First-principles data

MS-PBEl predicts that monoclinic lanthanum yttrium arsenide LaY5As6 (space group C2/m) (remark: doubtful: it includes the strain energy of another functional's geometry) has an energy of formation of -1.6 eV/atom.
optB86b-vdW gives monoclinic tantalum niobium tin telluride TaNbSnTe6 (space group Cm) (remark: doubtful: it includes the strain energy of another functional's geometry) an energy of formation of -0.3 eV/atom.
DFT-r2SCAN gives tetragonal MnCo3 intermetallic (space group I4/mmm) (remark: doubtful: it includes the strain energy of another functional's geometry) an energy of formation of 0.1 eV/atom.
DFT-r2SCAN gives monoclinic calcium iridium germanide Ca3Ir2Ge4 (space group C2/m) an energy of formation of -0.7 eV/atom.